* CH<sub>3</sub>CHCHCCH(ads) on Mo(321): RPBE//rev-vdW-DF2 (remark: the same calculation in rev-vdW-DF2 missed its lab check on binding energies) harmonic Gibbs free energy of adsorption at 10 Pa and 200 °C -1.58 eV, harmonic Gibbs free energy of adsorption at 10 Pa and 300 °C -1.26 eV, harmonic Gibbs free energy of adsorption at 10 Pa and 400 °C -0.95 eV
* H<sub>2</sub>(ads) on Ir(211): rev-vdW-DF2 (remark: this method missed its lab check on binding energies; some starts fell apart, so it may be short-lived) harmonic Gibbs free energy of adsorption at 10 Pa and 200 °C 0.64 eV, harmonic Gibbs free energy of adsorption at 10 Pa and 300 °C 0.78 eV, harmonic Gibbs free energy of adsorption at 10 Pa and 400 °C 0.91 eV
* SiI<sub>3</sub>N(CH<sub>3</sub>)<sub>2</sub> adsorbed on the Si-terminated TaSi<sub>2</sub>(10-12) surface: r2SCAN+rVV10//rev-vdW-DF2 (remark: the same calculation in rev-vdW-DF2 missed its lab check on binding energies) harmonic Gibbs free energy of adsorption at 10 Pa and 200 °C 0.55 eV, harmonic Gibbs free energy of adsorption at 10 Pa and 300 °C 0.85 eV, harmonic Gibbs free energy of adsorption at 10 Pa and 400 °C 1.15 eV
* MoCl<sub>5</sub> adsorbed on the Si-terminated Mo<sub>5</sub>Si<sub>3</sub>(110) surface: optB88-vdW//rev-vdW-DF2 (remark: the same calculation in rev-vdW-DF2 missed its lab check on binding energies) harmonic Gibbs free energy of adsorption at 10 Pa and 200 °C -2.22 eV, harmonic Gibbs free energy of adsorption at 10 Pa and 300 °C -1.91 eV, harmonic Gibbs free energy of adsorption at 10 Pa and 400 °C -1.61 eV
* Ru(CH2CHCHCH2)(PhEt) adsorbed on Ru(10-15), PhEt: ethylbenzene: r2SCAN+rVV10//rev-vdW-DF2 (remark: the same calculation in rev-vdW-DF2 missed its lab check on binding energies) harmonic Gibbs free energy of adsorption at 10 Pa and 200 °C -3.84 eV, harmonic Gibbs free energy of adsorption at 10 Pa and 300 °C -3.57 eV, harmonic Gibbs free energy of adsorption at 10 Pa and 400 °C -3.30 eV
* SiCl3CH3 adsorbed on Si-terminated ZrSi2(021) (axes c < a < b): optB88-vdW//rev-vdW-DF2 (remark: the same calculation in rev-vdW-DF2 missed its lab check on binding energies) harmonic Gibbs free energy of adsorption at 10 Pa and 200 °C 0.69 eV, harmonic Gibbs free energy of adsorption at 10 Pa and 300 °C 0.93 eV, harmonic Gibbs free energy of adsorption at 10 Pa and 400 °C 1.16 eV
* CH<sub>3</sub>(ads) on NiAl(110) with Al/Ni termination: r2SCAN+rVV10//rev-vdW-DF2 (remark: the same calculation in rev-vdW-DF2 missed its lab check on binding energies) harmonic Gibbs free energy of adsorption at 10 Pa and 200 °C -0.46 eV, harmonic Gibbs free energy of adsorption at 10 Pa and 300 °C -0.22 eV, harmonic Gibbs free energy of adsorption at 10 Pa and 400 °C 0.02 eV
* C<sub>2</sub>H<sub>4</sub>(ads) on W(110): rev-vdW-DF2 (remark: this method missed its lab check on binding energies) harmonic Gibbs free energy of adsorption at 10 Pa and 200 °C -0.69 eV, harmonic Gibbs free energy of adsorption at 10 Pa and 300 °C -0.43 eV, harmonic Gibbs free energy of adsorption at 10 Pa and 400 °C -0.17 eV
* CH<sub>3</sub>NCH<sub>2</sub> adsorbed on Si-terminated t-WSi<sub>2</sub>(112): rev-vdW-DF2 (remark: this method missed its lab check on binding energies; the surface itself rearranges) harmonic Gibbs free energy of adsorption at 10 Pa and 200 °C -0.35 eV, harmonic Gibbs free energy of adsorption at 10 Pa and 300 °C -0.08 eV, harmonic Gibbs free energy of adsorption at 10 Pa and 400 °C 0.19 eV
* CH<sub>3</sub>CHCCCH<sub>2</sub>* on mixed Ru/Si-terminated RuSi(110) (CsCl structure): RPBE//rev-vdW-DF2 (remark: the same calculation in rev-vdW-DF2 missed its lab check on binding energies) harmonic Gibbs free energy of adsorption at 10 Pa and 200 °C 0.56 eV, harmonic Gibbs free energy of adsorption at 10 Pa and 300 °C 0.88 eV, harmonic Gibbs free energy of adsorption at 10 Pa and 400 °C 1.19 eV
* CH2NH adsorbed on Al-terminated γ-TiAl(110): RPBE//rev-vdW-DF2 (remark: the same calculation in rev-vdW-DF2 missed its lab check on binding energies) harmonic Gibbs free energy of adsorption at 10 Pa and 200 °C 0.62 eV, harmonic Gibbs free energy of adsorption at 10 Pa and 300 °C 0.89 eV, harmonic Gibbs free energy of adsorption at 10 Pa and 400 °C 1.17 eV
* NH<sub>3</sub>(ads) on HfSi(210) (Si-term., b < c < a): r2SCAN+rVV10//rev-vdW-DF2 (remark: the same calculation in rev-vdW-DF2 missed its lab check on binding energies) harmonic Gibbs free energy of adsorption at 10 Pa and 200 °C -0.31 eV, harmonic Gibbs free energy of adsorption at 10 Pa and 300 °C -0.10 eV, harmonic Gibbs free energy of adsorption at 10 Pa and 400 °C 0.12 eV
* SiBrCl<sub>3</sub> adsorbed on the Si-terminated NbSi<sub>2</sub>(10-12) surface: r2SCAN+rVV10//rev-vdW-DF2 (remark: the same calculation in rev-vdW-DF2 missed its lab check on binding energies) harmonic Gibbs free energy of adsorption at 10 Pa and 200 °C 0.82 eV, harmonic Gibbs free energy of adsorption at 10 Pa and 300 °C 1.07 eV, harmonic Gibbs free energy of adsorption at 10 Pa and 400 °C 1.31 eV
* Rh(CH<sub>2</sub>CHCH<sub>2</sub>)(CO)<sub>2</sub>(ads) on Rh(211): RPBE//rev-vdW-DF2 (remark: the same calculation in rev-vdW-DF2 missed its lab check on binding energies) harmonic Gibbs free energy of adsorption at 10 Pa and 200 °C -0.91 eV, harmonic Gibbs free energy of adsorption at 10 Pa and 300 °C -0.62 eV, harmonic Gibbs free energy of adsorption at 10 Pa and 400 °C -0.33 eV
* CH3CH2CH3 adsorbed on Al-terminated Al3Ti(110): r2SCAN+rVV10//rev-vdW-DF2 (remark: the same calculation in rev-vdW-DF2 missed its lab check on binding energies) harmonic Gibbs free energy of adsorption at 10 Pa and 200 °C 0.79 eV, harmonic Gibbs free energy of adsorption at 10 Pa and 300 °C 1.00 eV, harmonic Gibbs free energy of adsorption at 10 Pa and 400 °C 1.20 eV
* adsorbed SiH<sub>3</sub>N(CH<sub>3</sub>)<sub>2</sub> on Si–Ti-terminated C54-TiSi<sub>2</sub>(131) (lattice constants ordered a < b < c): r2SCAN+rVV10//rev-vdW-DF2 (remark: the same calculation in rev-vdW-DF2 missed its lab check on binding energies; some starts fell apart, so it may be short-lived) harmonic Gibbs free energy of adsorption at 10 Pa and 200 °C -0.56 eV, harmonic Gibbs free energy of adsorption at 10 Pa and 300 °C -0.27 eV, harmonic Gibbs free energy of adsorption at 10 Pa and 400 °C 0.01 eV
* AlF<sub>3</sub>(ads) on RhAl(110) with Al/Rh termination: optB88-vdW//rev-vdW-DF2 (remark: the same calculation in rev-vdW-DF2 missed its lab check on binding energies) harmonic Gibbs free energy of adsorption at 10 Pa and 200 °C -0.82 eV, harmonic Gibbs free energy of adsorption at 10 Pa and 300 °C -0.56 eV, harmonic Gibbs free energy of adsorption at 10 Pa and 400 °C -0.31 eV
* AlH<sub>2</sub>(CH<sub>3</sub>O) adsorbed on the Al-terminated Al<sub>3</sub>Ta(110) surface: rev-vdW-DF2 (remark: this method missed its lab check on binding energies) harmonic Gibbs free energy of adsorption at 10 Pa and 200 °C -1.13 eV, harmonic Gibbs free energy of adsorption at 10 Pa and 300 °C -0.86 eV, harmonic Gibbs free energy of adsorption at 10 Pa and 400 °C -0.59 eV
* AlBr<sub>2</sub>I(ads) on Al<sub>3</sub>Sc(111) with Al/Sc termination: RPBE//rev-vdW-DF2 (remark: the same calculation in rev-vdW-DF2 missed its lab check on binding energies; some starts fell apart, so it may be short-lived) harmonic Gibbs free energy of adsorption at 10 Pa and 200 °C 0.11 eV, harmonic Gibbs free energy of adsorption at 10 Pa and 300 °C 0.37 eV, harmonic Gibbs free energy of adsorption at 10 Pa and 400 °C 0.63 eV
* C<sub>2</sub>H<sub>2</sub> adsorbate on the mixed molybdenum/nitrogen termination of beta-Mo<sub>2</sub>N(001): optB88-vdW//rev-vdW-DF2 (remark: the same calculation in rev-vdW-DF2 missed its lab check on binding energies) harmonic Gibbs free energy of adsorption at 10 Pa and 200 °C -1.49 eV, harmonic Gibbs free energy of adsorption at 10 Pa and 300 °C -1.24 eV, harmonic Gibbs free energy of adsorption at 10 Pa and 400 °C -0.99 eV
* SiI<sub>3</sub>N(CH<sub>3</sub>)<sub>2</sub> adsorbed on the (110) facet of tetragonal-phase MoSi<sub>2</sub> terminated by molybdenum and silicon: RPBE//rev-vdW-DF2 (remark: the same calculation in rev-vdW-DF2 missed its lab check on binding energies) harmonic Gibbs free energy of adsorption at 10 Pa and 200 °C 0.38 eV, harmonic Gibbs free energy of adsorption at 10 Pa and 300 °C 0.67 eV, harmonic Gibbs free energy of adsorption at 10 Pa and 400 °C 0.95 eV
* SiF<sub>3</sub>I adsorbed on the Si-terminated CoSi<sub>2</sub>(111) surface: rev-vdW-DF2 (remark: this method missed its lab check on binding energies) harmonic Gibbs free energy of adsorption at 10 Pa and 200 °C 0.90 eV, harmonic Gibbs free energy of adsorption at 10 Pa and 300 °C 1.14 eV, harmonic Gibbs free energy of adsorption at 10 Pa and 400 °C 1.38 eV
* CH<sub>3</sub>C(CH<sub>2</sub>)CH<sub>3</sub>(ads) on TiN(100) with N/Ti termination: rev-vdW-DF2 (remark: this method missed its lab check on binding energies) harmonic Gibbs free energy of adsorption at 10 Pa and 200 °C 0.57 eV, harmonic Gibbs free energy of adsorption at 10 Pa and 300 °C 0.81 eV, harmonic Gibbs free energy of adsorption at 10 Pa and 400 °C 1.05 eV
* CO<sub>2</sub> on a NiSi(010) surface terminated by both Ni and Si atoms (indexed with b < a < c): RPBE//rev-vdW-DF2 (remark: the same calculation in rev-vdW-DF2 missed its lab check on binding energies) harmonic Gibbs free energy of adsorption at 10 Pa and 200 °C 0.76 eV, harmonic Gibbs free energy of adsorption at 10 Pa and 300 °C 1.00 eV, harmonic Gibbs free energy of adsorption at 10 Pa and 400 °C 1.24 eV
* CH2CCH2 adsorbed on Al-terminated θ-CuAl2(001): optB88-vdW//rev-vdW-DF2 (remark: the same calculation in rev-vdW-DF2 missed its lab check on binding energies) harmonic Gibbs free energy of adsorption at 10 Pa and 200 °C -0.84 eV, harmonic Gibbs free energy of adsorption at 10 Pa and 300 °C -0.57 eV, harmonic Gibbs free energy of adsorption at 10 Pa and 400 °C -0.30 eV
* CH<sub>3</sub>NH<sub>2</sub>(ads) on CoAl(110) with Al/Co termination: RPBE//rev-vdW-DF2 (remark: the same calculation in rev-vdW-DF2 missed its lab check on binding energies) harmonic Gibbs free energy of adsorption at 10 Pa and 200 °C 0.79 eV, harmonic Gibbs free energy of adsorption at 10 Pa and 300 °C 1.04 eV, harmonic Gibbs free energy of adsorption at 10 Pa and 400 °C 1.29 eV
* AlI<sub>3</sub>(ads) on IrAl(110) with Al/Ir termination: r2SCAN+rVV10//rev-vdW-DF2 (remark: the same calculation in rev-vdW-DF2 missed its lab check on binding energies) harmonic Gibbs free energy of adsorption at 10 Pa and 200 °C -2.23 eV, harmonic Gibbs free energy of adsorption at 10 Pa and 300 °C -1.96 eV, harmonic Gibbs free energy of adsorption at 10 Pa and 400 °C -1.69 eV
* N<sub>2</sub>H<sub>4</sub>(ads) on Ni(111): r2SCAN+rVV10//rev-vdW-DF2 (remark: the same calculation in rev-vdW-DF2 missed its lab check on binding energies) harmonic Gibbs free energy of adsorption at 10 Pa and 200 °C -0.18 eV, harmonic Gibbs free energy of adsorption at 10 Pa and 300 °C 0.08 eV, harmonic Gibbs free energy of adsorption at 10 Pa and 400 °C 0.33 eV